Computed values

## tetragonal PtBa3O4 (space group I4/mmm), ε_biax = -1% in the (001) plane
HSE results
remark: without LO-TO splitting
top zone-centre optical mode: 667 cm⁻¹

## Pb2Ag2SeTeF2 (space group P4mm)
GGA-PBEsol results
remark: doubtful
static k value: 68.4

## LaPtBiO6 (space group P312)
GGA-PBEsol results
frequency of the lowest Γ-point optical mode (negative values denote imaginary frequencies): 91.32 cm⁻¹

## rhombohedral PdIr3 (space group R-3m)
r²SCAN results
atomic volume: 14.3 Å³/atom